GFN1-xTB (tight binding) gives Al3P2As (space group P3m1) (+1.5% uniaxial strain along [1-100], other dimensions held) a strain-induced change in total energy of 1.798 meV/atom and a uniaxial stress σ (positive in tension) of 1.764 GPa.